Calculated properties

Crystal & Case & Functional & Remark & Result \\
\hline
otherwise bare InAs(110) & reaction Ga(CH3)2* → GaCH3* + CH3* (decomposition of an adsorbed fragment; the group's CH3 moves to a surface In atom that is bonded to its site, and its Ga atom bonds to a surface As atom that is two bonds from its site) at two bonded surface atoms (In-CH3 and As-Ga(CH3)2), 1.57 nm² surface cell & r²SCAN+rVV10 & - & E_ZPE(TS) − E_ZPE(initial state) -0.02 eV; zero-point correction to ΔE_rxn 0.00 eV \\
uncovered Cu(100) surface & reaction SiH2Cl2 → SiH2Cl* + Cl* (dissociative adsorption), 1.01 nm² surface cell & r²SCAN+rVV10 & - & ZPE correction to the activation barrier, relative to the adsorbed state -0.01 eV; zero-point correction to ETS, with the separated reactants as the zero of energy -0.07 eV; zero-point vibrational contribution to ΔE_ads in the pre-reaction state -0.06 eV; change in the product's energy relative to the separated reactants on including ZPE -0.08 eV \\
uncovered Ir(111) surface & reaction O2 → O* + O* (dissociative adsorption), 1.02 nm² surface cell & r²SCAN+rVV10 & - & ZPE correction to the activation barrier, relative to the adsorbed state -0.04 eV; zero-point correction to ETS, with the separated reactants as the zero of energy 0.01 eV; zero-point vibrational contribution to ΔE_ads in the pre-reaction state 0.05 eV; change in the product's energy relative to the separated reactants on including ZPE 0.03 eV \\
otherwise clean GaAs(110) & reaction SH* → S* + H* (decomposition of an adsorbed fragment; the group's H moves to a surface As atom that is bonded to its site) at two bonded surface atoms (Ga-SH and As-H), 1.35 nm² cell & r²SCAN+rVV10 & - & E_ZPE(TS) − E_ZPE(initial state) -0.07 eV; zero-point correction to ΔE_rxn -0.01 eV \\
otherwise clean Si(001)-2×1, strained by −1.5% in its plane & reaction SiH3* → SiH2* + H* (decomposition of an adsorbed fragment; the group's H moves to a surface Si atom that is three or more bonds from its site, and its Si atom bonds to a surface Si atom that is two bonds from its site) at the two atoms of one dimer (Si-SiH3 and Si-H), 2.29 nm² cell & r²SCAN+rVV10 & a bare dimer is flat rather than buckled in some state; its electronic state is in doubt & E_ZPE(TS) − E_ZPE(initial state) -0.10 eV \\
uncovered Al(111) surface & reaction WCl4* → WCl3* + Cl* (further dissociation; following WCl5 → WCl4* + Cl*; the grafted W is bonded to four Al of the surface), 1.10 nm² surface cell & r²SCAN+rVV10 & the saddle may be that of another motion & E_ZPE(TS) − E_ZPE(initial state) -0.02 eV \\
SnF4 (001) surface & ligand transfer F* + AlCl2(CH3) → Cl* + AlFCl(CH3), which hands Cl to a top Sn atom (originally bonded to 6 F), 1.65 nm² surface cell & r²SCAN+rVV10 & - & ZPE correction to the activation energy from the adsorbed state -0.01 eV; ZPE(TS) − ZPE(separated reactants) 0.05 eV; change in zero-point energy on adsorption, before reaction 0.06 eV; zero-point vibrational energy correction to the overall reaction energy, separated reactants to separated products 0.00 eV \\
H-saturated Si(001)-(2×1) surface & reaction GaCH3(g) + H* → GaH(CH3)* (insertion in a surface bond) at a surface Ge atom next to Ge, 2.36 nm² supercell & r²SCAN+rVV10 & - & ZPE correction to the activation energy relative to the adsorbed state -0.02 eV; ΔZPE‡ relative to the separated reactants 0.02 eV; ΔZPE_ads (pre-reaction state) 0.04 eV; ZPE correction to ΔEr, separated reactants → product 0.06 eV \\
bare Ta(110) & reaction CoCp(CO)2 → Co(C5H5)(CO)* + CO* (dissociative adsorption), 1.23 nm² cell & r²SCAN+rVV10 & a structure isn't fully relaxed & ZPE correction to the activation barrier, relative to the adsorbed state -0.02 eV; zero-point correction to ETS, with the separated reactants as the zero of energy -0.07 eV \\
clean (110) facet of In0.5Ga0.5As & etch step *Ga + *AsH2 + HF(g) → *Ga-F + AsH3(g) (HF turning AsH2 into AsH3, with its F going to Ga; once the site has reacted with 2 HF), 1.46 nm² surface cell & r²SCAN+rVV10 & the alloy is an ordered stand-in; the saddle covers only a later part of the step & zero-point energy correction to the barrier relative to the adsorbed reactant -0.13 eV; ZPE correction to ETS (referenced to the separated reactants) -0.05 eV \\
α-AlF3(01-12) with one added AlF3 unit & ligand transfer F* + B(CH3)3 → CH3* + BF(CH3)2, which hands CH3 to the added Al atom (originally bonded to 5 F), 1.92 nm² cell & r²SCAN+rVV10 & the saddle covers only a later part of the step & ZPE correction to the activation energy from the adsorbed state -0.03 eV; ZPE(TS) − ZPE(separated reactants) 0.05 eV \\
OH-covered wurtzite ZnO(0001) with 5.6 bridging OH groups per nm² & reaction O-SnI3* + H2O → O-SnI2(OH)* + HI (co-reactant's ligand exchange; following O-H* + SnI4 → O-SnI3* + HI; the grafted Sn is bonded to two O of the surface; one surface proton has also moved), 1.08 nm² surface cell & r²SCAN+rVV10 & other bonds change too; the polar slab has an unscreened field; the saddle may be that of another motion & ZPE correction to the activation barrier, relative to the adsorbed state -0.17 eV; zero-point correction to ETS, with the separated reactants as the zero of energy -0.05 eV \\
fluorinated rutile SnO2(110), with 9.3 F per nm² & ligand transfer F* + TiCl4 → Cl* + TiFCl3, which hands Cl to a top Sn atom (originally bonded to 5 O and 1 F), 1.29 nm² cell & r²SCAN+rVV10 & sensitive to the slab's thickness & ZPE correction to the activation energy from the adsorbed state 0.00 eV; ZPE(TS) − ZPE(separated reactants) 0.02 eV; change in zero-point energy on adsorption, before reaction 0.02 eV; zero-point vibrational energy correction to the overall reaction energy, separated reactants to separated products 0.00 eV \\
clean Ge(111)-2x2, adatom model & reaction H2S(g) → SH* + H* (dissociative adsorption; SH goes to the Ge adatom and H to the Ge rest atom) at an adatom and the nearest rest atom (bare Ge and bare Ge), 1.66 nm² surface cell & r²SCAN+rVV10 & - & ZPE correction to the activation barrier, relative to the adsorbed state -0.06 eV; zero-point correction to ETS, with the separated reactants as the zero of energy -0.03 eV; zero-point vibrational contribution to ΔE_ads in the pre-reaction state 0.03 eV; change in the product's energy relative to the separated reactants on including ZPE 0.05 eV \\
OH-covered SiO2 (101) surface (α-cristobalite model) with 4.9 (Si-O)3Si-OH groups per nm² & etch step (*O)2SiF2 + HCl(g) + H2O(g) → (*O)SiClF2 + *OH + H2O(g) (HCl breaking the Si-O back bond, with H2O as the proton's relay; once the site has reacted with 1 HF), 1.63 nm² surface cell & r²SCAN+rVV10 & the saddle covers only a later part of the step; the saddle covers only part of the step & ZPE correction to the activation energy from the adsorbed state 0.06 eV \\
HfF4(100) & ligand transfer F* + CH3COOH → CH3COO* + HF, which hands CH3COO to a top Hf atom (originally bonded to 6 F), 1.52 nm² cell & r²SCAN+rVV10 & - & ZPE correction to the activation energy from the adsorbed state -0.12 eV; ZPE(TS) − ZPE(separated reactants) -0.04 eV; change in zero-point energy on adsorption, before reaction 0.08 eV \\
otherwise H-covered InN(0001)-(2×2) N-adatom surface & reaction C2H5* + H* → C2H6(g) (recombinative desorption) at an adatom and the nearest rest atom (N-C2H5 and In-H), 1.30 nm² surface cell & r²SCAN+rVV10 & - & E_ZPE(TS) − E_ZPE(initial state) -0.11 eV \\
otherwise clean 2×2-reconstructed InP(111)A & reaction Cl* + H* → HCl(g) (recombinative desorption) at two bonded surface atoms (In-Cl and P-H), 1.80 nm² surface cell & r²SCAN+rVV10 & - & E_ZPE(TS) − E_ZPE(initial state) -0.11 eV; ZPE correction to the reaction energy, with separated products as the final state -0.06 eV \\
Si3N4 (amorphous, surface NH2: 4.3 nm⁻², surface NH: 4.3 nm⁻²) & etch step (*N)SiF3 + H2O(g) → *NH + SiF3(OH)(g) (H2O breaking the last Si-N back bond; once the site has reacted with 2 HF), Si center with bond distances of 1.58, 1.58 and 1.58 Å to F and 1.67 Å to N before reaction, 1.67 Å bond cleaved, 1.16 nm² simulation cell & r²SCAN+rVV10 & one patch of a glass that a learned potential made; one site of one small amorphous model; the surface is metastable, as it has a lower form & zero-point energy correction to the barrier relative to the adsorbed reactant -0.08 eV; ZPE correction to ETS (referenced to the separated reactants) 0.00 eV; vibrational zero-point correction to ΔE_ads of the unreacted molecule 0.08 eV \\
chlorinated rutile TiO2(110), with 2.6 terminal Cl and 2.6 bridging Cl per nm² & etch step *TiCl2 + *O + HF(g) + HF(g) → *TiCl2-F + *O-H + HF(g), where F is shared with Ti (HF splitting its H-F bond over TiCl2 and O, with a second HF as the proton's relay), at a site where one Ti atom starts bonded to O at 1.83, O at 1.84, O at 1.96, O at 2.01, Cl at 2.47, Cl at 2.50 Å, 1.15 nm² cell & r²SCAN+rVV10 & includes the strain of a crowded layer; sensitive to the slab's thickness; the saddle covers only a later part of the step & ZPE correction to the activation energy from the adsorbed state 0.04 eV; ZPE(TS) − ZPE(separated reactants) 0.15 eV \\
hydroxylated α-Al2O3(1-102) with surface densities of 4.1 nm⁻² terminal OH and 4.1 nm⁻² bridging OH & etch step *Al + *OH + HF(g) + H2O(g) → *Al-F + H2O(g) + H2O(g) (HF turning OH into H2O, with H2O as the proton's relay), 1.22 nm² surface cell & r²SCAN+rVV10 & the saddle covers only a later part of the step & zero-point energy correction to the barrier relative to the adsorbed reactant 0.01 eV; ZPE correction to ETS (referenced to the separated reactants) 0.23 eV \\
uncovered Nb(110) surface & reaction CoCp(CO)2 → Co(C5H5)(CO)* + CO* (dissociative adsorption), 1.23 nm² surface cell & r²SCAN+rVV10 & - & ZPE correction to the activation barrier, relative to the adsorbed state -0.01 eV; zero-point correction to ETS, with the separated reactants as the zero of energy -0.07 eV; zero-point vibrational contribution to ΔE_ads in the pre-reaction state -0.06 eV; change in the product's energy relative to the separated reactants on including ZPE -0.07 eV \\
uncovered W(110) surface & reaction NMe2* + H* → HNMe2 (ligand's removal by adsorbed hydrogen; following HNMe2 → NMe2* + H*), 1.13 nm² surface cell & r²SCAN+rVV10 & - & E_ZPE(TS) − E_ZPE(initial state) -0.05 eV; ZPE correction to the reaction energy, with separated products as the final state 0.14 eV \\
monoclinic ZrO2(-111), hydroxylated with 2.3 nm⁻² terminal OH, 2.3 nm⁻² bridging OH and 2.3 nm⁻² H2O & reaction O-H* + Ti(NMe2)4 → O-Ti(NMe2)3* + HNMe2 (first ligand exchange), 1.33 nm² surface cell & r²SCAN+rVV10 & - & ZPE correction to the activation barrier, relative to the adsorbed state -0.10 eV; zero-point correction to ETS, with the separated reactants as the zero of energy -0.08 eV; zero-point vibrational contribution to ΔE_ads in the pre-reaction state 0.02 eV; zero-point vibrational energy (ZPVE) correction to the reaction energy between separated reactants and separated products 0.00 eV \\